{"compound": "Ga4TeSe3", "space_group": "P-3m1, No. 164", "system": "P-3m1 chemical order, 17% hetero-pairs", "method": "PET-MAD-S 1.6 (machine-learned potential)", "remark": "doubtful: it includes the strain energy of another functional's geometry", "configurational energy (P3m1 ordering taken as zero) [meV/atom]": 0.072}
{"compound": "NiMgO2", "space_group": "R-3m, No. 166", "method": "rigid-ion Morse (force field)", "configurational energy (P3m1 ordering taken as zero) [meV/atom]": -0.055}
{"compound": "W2S3Se", "space_group": "P-6m2, No. 187", "system": "P-6m2 chemical order, 15% hetero-pairs", "method": "GFN1-xTB (tight binding)", "remark": "doubtful: it relaxed to a cell whose proportions differ from the given one's by over 8%", "configurational energy (P3m1 ordering taken as zero) [meV/atom]": -6.550}
{"compound": "InScN2", "space_group": "P-3m1, No. 164", "method": "PBE0", "remark": "doubtful: it includes the strain energy of another functional's geometry", "configurational energy (P3m1 ordering taken as zero) [meV/atom]": -6.083}
{"compound": "AlScN2", "space_group": "Pmn2_1, No. 31", "system": "Pm chemical order, 50% hetero-pairs", "method": "DFT (PBE)", "configurational energy (P3m1 ordering taken as zero) [meV/atom]": -48.18}
{"compound": "W2SSe3", "space_group": "P-3m1, No. 164", "system": "P-3m1 chemical order, 20% hetero-pairs", "method": "SevenNet-l3i5+D3(BJ) (machine-learned potential)", "configurational energy (P3m1 ordering taken as zero) [meV/atom]": 0.630}
{"compound": "Mo2SSe3", "space_group": "P-3m1, No. 164", "system": "P-3m1 chemical order, 20% hetero-pairs", "method": "r2SCAN meta-GGA", "remark": "doubtful: it includes the strain energy of another functional's geometry", "configurational energy (P3m1 ordering taken as zero) [meV/atom]": 0.787}
{"compound": "NbSSe", "space_group": "P-3m1", "method": "PBE+D3(BJ)", "configurational energy (P3m1 ordering taken as zero) [meV/atom]": 4.603}
{"compound": "Mo2S3Se", "space_group": "P-6m2, No. 187", "system": "P-6m2 chemical order, 20% hetero-pairs", "method": "r2SCAN meta-GGA", "remark": "doubtful: it includes the strain energy of another functional's geometry", "configurational energy (P3m1 ordering taken as zero) [meV/atom]": 0.757}
{"compound": "TiTaNbC3", "space_group": "P-3m1", "system": "P-3m1 order with 33% unlike pairs", "method": "revTPSS", "remark": "doubtful: it includes the strain energy of another functional's geometry", "configurational energy (P3m1 ordering taken as zero) [meV/atom]": 0.145}
{"compound": "PtCoRuSi6", "space_group": "P-3m1, No. 164", "system": "P-3m1 chemical order, 0% hetero-pairs", "method": "revPBE", "remark": "doubtful: it includes the strain energy of another functional's geometry", "configurational energy (P3m1 ordering taken as zero) [meV/atom]": 10.50}
{"compound": "MoSSe", "space_group": "P-3m1, No. 164", "method": "PET-OMAD-S+D3(BJ) (machine-learned potential)", "configurational energy (P3m1 ordering taken as zero) [meV/atom]": 1.967}
{"compound": "InGaN2", "space_group": "Pmn2_1, No. 31", "system": "Pm chemical order, 50% hetero-pairs", "method": "DFT-LDA", "configurational energy (P3m1 ordering taken as zero) [meV/atom]": -30.07}
{"compound": "NbZrN2", "space_group": "R-3m, No. 166", "method": "r2SCAN meta-GGA", "remark": "doubtful", "configurational energy (P3m1 ordering taken as zero) [meV/atom]": -13.18}
{"compound": "MoZrN2", "space_group": "P-3m1, No. 164", "system": "P-3m1 chemical order, 25% hetero-pairs", "method": "PET-OMAD-S (machine-learned potential)", "configurational energy (P3m1 ordering taken as zero) [meV/atom]": -2.332}
{"compound": "Mo2Cr2CN3", "space_group": "P-6m2", "system": "P-6m2 order with 15% unlike pairs", "method": "r2SCAN meta-GGA", "remark": "doubtful: it includes the strain energy of another functional's geometry", "configurational energy (P3m1 ordering taken as zero) [meV/atom]": 20.09}
{"compound": "Zr2SSe3", "space_group": "P-3m1", "system": "P-3m1 order with 12% unlike pairs", "method": "PBE+D3(BJ)", "configurational energy (P3m1 ordering taken as zero) [meV/atom]": 2.929}
{"compound": "Zr2CN", "space_group": "P-3m1, No. 164", "method": "LAK", "remark": "doubtful: it includes the strain energy of another functional's geometry", "configurational energy (P3m1 ordering taken as zero) [meV/atom]": 22.12}
{"compound": "WSSe", "space_group": "P-3m1, No. 164", "system": "P-3m1 chemical order, 10% hetero-pairs", "method": "DFT-LDA", "remark": "doubtful: it includes the strain energy of another functional's geometry", "configurational energy (P3m1 ordering taken as zero) [meV/atom]": -0.283}
{"compound": "MoHfN2", "space_group": "P-3m1, No. 164", "system": "P-3m1 chemical order, 25% hetero-pairs", "method": "WC", "remark": "doubtful: it includes the strain energy of another functional's geometry", "configurational energy (P3m1 ordering taken as zero) [meV/atom]": -12.51}
{"compound": "In2AsSb", "space_group": "Pmn21", "method": "HSE06 hybrid DFT", "remark": "doubtful: it includes the strain energy of another functional's geometry", "configurational energy (P3m1 ordering taken as zero) [meV/atom]": -4.216}
{"compound": "NbTiCrN3", "space_group": "P-3m1, No. 164", "system": "P-3m1 chemical order, 0% hetero-pairs", "method": "TPSS", "remark": "doubtful: it includes the strain energy of another functional's geometry", "configurational energy (P3m1 ordering taken as zero) [meV/atom]": 19.60}
{"compound": "Sn2SSe3", "space_group": "P-3m1, No. 164", "system": "P-3m1 chemical order, 12% hetero-pairs", "method": "PBE+D3(BJ)", "configurational energy (P3m1 ordering taken as zero) [meV/atom]": 0.196}
{"compound": "Zn2SeTe", "space_group": "P1, No. 1", "method": "PET-OMat-S (machine-learned potential)", "configurational energy (P3m1 ordering taken as zero) [meV/atom]": -4.873}